At the PET-OMat-S (machine-learned potential) level, MgY<sub>2</sub>Ag [P4/mmm, No. 123] shows a minimum optical phonon frequency ω<sub>min</sub> at the Γ point (imaginary modes negative) of 84.88 cm⁻¹.